Simulation summary

compound; symmetry; measured; method; computed VBM–CBM gap [eV]
Ba2NbN3; C2/c; -; HSE06 hybrid DFT; 2.95
WSi2N4; P-6m2; -; HSE06 hybrid DFT; 2.52
Ge3Ir2Te3; R-3; -; HSE06 hybrid DFT; 1.24
monoclinic RuNbO4; P21/c; -; r²SCANh; 1.04
orthorhombic CeHf2O6; Pbcn; -; PBE0; 4.54
tetragonal K2Si4O9; I-4; -; HSE06 hybrid DFT; 5.81
tetragonal SrPbS2; P4/mmm; -; r²SCAN+rVV10; 1.13
monoclinic HfZr2Ni2; C2/m; -; r2SCAN meta-GGA; 0.00
rhombohedral Cu3Zr8N12; R-3m; -; r2SCAN meta-GGA; 0.00
Fe13Ir3; P4/mmm; -; r2SCAN meta-GGA; 0.00
monoclinic Y3W2SbO12; P2; -; DD-r²SCANH with spin-orbit coupling; 3.17
sillenite-type Bi12SiO20; -; band gap 3.25 eV (sillenite, single crystal); HSE06 hybrid DFT; 3.61
rhombohedral GaAlTe2; R3m; -; r²SCAN+rVV10; 1.02
tetragonal Ga4Si9P10Te3; P42/mmc; -; r²SCAN+rVV10; 0.00
orthorhombic BaLu2Se4; Pnma; -; r2SCAN meta-GGA; 1.72
Mg4NiTe4; R3m; -; HSE06 hybrid DFT; 1.42
Cs10ICl9; P4/mmm; -; r²SCAN+rVV10; 4.05
triclinic CaMg2Mn2(CN2)5; P-1; -; HSE06 hybrid DFT; 3.96
cubic Cs3BiSe3; P213; -; an optimally tuned hybrid with spin-orbit coupling; 3.34
cubic Ca6GeO8; Fm-3m; -; r2SCAN meta-GGA; 3.24
tetragonal RbCaAs; P4/nmm; -; HSE06+D3; 2.33
monoclinic B2O3; C2/c; B2O3 (phase not stated): band gap 9.0 eV; an optimally tuned hybrid; 9.72
LaTaO4; P2/c; -; r²SCAN0; 6.70
LiInS2; Pna21; band gap 3.57 eV (orthorhombic); HSE06 hybrid DFT; 3.36